When Ag2InBi3 (Amm2) (+1.5% biaxial strain in the (001) plane, other dimensions held) is calculated with PBEsol, the DOS within ~0.2 eV of E_F is 0.429 states/eV per atom, the energy relative to the unstrained structure is 4.433 meV atom⁻¹ and the average in-plane stress (σ_xx + σ_yy)/2 (tensile > 0) is 1.826 GPa.
We ran r2SCAN on Al4V (I4/m) and found that its DOS within ~0.2 eV of E_F is 0.510 states/eV per atom.
When Ta3B4 (Immm) is calculated with LDA, the DOS within ~0.2 eV of E_F is 0.268 states/eV per atom.
When Co2PtGe4 (R-3m) is calculated with r²SCAN+rVV10, the DOS within ~0.2 eV of E_F is 0.455 states/eV per atom.
We ran MS-PBEl on YHg2Ga2 (I4/mmm) (on the lattice of YZn2Ga2) and found that its DOS within ~0.2 eV of E_F is 0.244 states/eV per atom.
We ran r2SCAN on AlCuCoRu (P4mm) (under +4.5% shear between [001] and [110]) and found that its DOS within ~0.2 eV of E_F is 0.730 states/eV per atom, its mean carrier speed at the Fermi energy is 3.210 10⁵ m/s, its spin polarisation near the Fermi level is -63.65 %, its maximum site-projected spin moment is 1.395 μ_B, its energy relative to the unstrained structure is 11.35 meV atom⁻¹ and its shear stress is 6.594 GPa.
We ran r2SCAN on MoWIr4Al2 (P4/mmm) (on the lattice of MoWIr4Ga2) and found that its DOS within ~0.2 eV of E_F is 0.285 states/eV per atom.
We ran PBEsol on Nb4Ta (C2/m) and found that its DOS within ~0.2 eV of E_F is 1.443 states/eV per atom.
We ran HISS+SOC on Rh2TaMg (P4/mmm) and found that its DOS within ~0.2 eV of E_F is 0.342 states/eV per atom and its mean carrier speed at the Fermi energy is 5.665 10⁵ m/s.
When InGa3BBi5 (R3m) (on the lattice of InGa3BSb5) is calculated with MGGAC, the DOS within ~0.2 eV of E_F is 0.065 states/eV per atom.
We ran rMS-RPBEl on In3Pd2Y3 (P-62m) (-2.4% isotropic strain within the (0001) plane) (remark: doubtful) and found that its DOS within ~0.2 eV of E_F is 0.698 states/eV per atom and its energy relative to the unstrained structure is 8.147 meV atom⁻¹.
When PtNi3 (I4/mmm) is calculated with PBEsol, the DOS within ~0.2 eV of E_F is 1.530 states/eV per atom, the spin polarisation near the Fermi level is -69.18 %, the Hill shear modulus is 103.9 GPa, the Young's modulus E in the Hill approximation is 272.4 GPa, the elastic stiffness constant C11 is 324.6 GPa and the elastic stiffness constant C12 is 193.9 GPa.